Calculated properties

[DFT (r2SCAN)] Mn12Fe17 (I-43m): log-log slope of magnetic moment versus volume = 1.03, bulk modulus −V(∂P/∂V) = 114 GPa
[DFT (r2SCAN)] Ba2ZnOsO6 (Fm-3m): log-log slope of magnetic moment versus volume = 0.04, bulk modulus −V(∂P/∂V) = 143 GPa
[r²SCAN+rVV10] CeScSb (I4/mmm): log-log slope of magnetic moment versus volume = 0.14, bulk modulus −V(∂P/∂V) = 64.0 GPa
[DFT (r2SCAN)] CrTi6S12 (C2/m): log-log slope of magnetic moment versus volume = 0.77, bulk modulus −V(∂P/∂V) = 48.2 GPa
[r²SCAN+rVV10] pyrite-type MnTe2: log-log slope of magnetic moment versus volume = 0.28, bulk modulus −V(∂P/∂V) = 44.1 GPa; vs measured: bulk modulus 32.4 GPa (pyrite)
[DFT (r2SCAN)] Fe4Co (C2/m): log-log slope of magnetic moment versus volume = 0.48, bulk modulus −V(∂P/∂V) = 190 GPa
[DFT (r2SCAN)] Zr3Co8Ga (R3m): log-log slope of magnetic moment versus volume = 1.67, bulk modulus −V(∂P/∂V) = 163 GPa
[DFT (r2SCAN)] CaMnOSe (Cmc21): log-log slope of magnetic moment versus volume = 0.16, bulk modulus −V(∂P/∂V) = 64.9 GPa
[DFT (r2SCAN)] Ca2IrN2 (I4/mmm): log-log slope of magnetic moment versus volume = 1.46, bulk modulus −V(∂P/∂V) = 88.5 GPa
[DFT (r2SCAN)] Ni3Rh3Ga2 (Pmmm): log-log slope of magnetic moment versus volume = 2.20, bulk modulus −V(∂P/∂V) = 207 GPa
[DFT (r2SCAN)] NbMnFeSn (F-43m): log-log slope of magnetic moment versus volume = 1.31, bulk modulus −V(∂P/∂V) = 134 GPa
[DFT (r2SCAN)] MgZrNiPt (F-43m): log-log slope of magnetic moment versus volume = 2.25, bulk modulus −V(∂P/∂V) = 145 GPa